Computed values

At the rev-vdW-DF2 level, atomic H adsorbed on Al-terminated γ-TiAl(110) precovered with 4.4 N(CH3)2 per nm² (1.37 nm² cell) shows a shortest H–Ti bond length between adsorbate and surface of 1.89 Å and a shortest H–Al bond length between adsorbate and surface of 2.00 Å.
According to vdW-DF2, Si2H6 on the unpassivated, Ti-terminated (111) surface of TiN (coverage 1.08 per nm², intact) (remark: at best metastable, as a reacted form is lower in r2SCAN+rVV10) has a shortest bond from adsorbate H to surface Ti of 1.82 Å.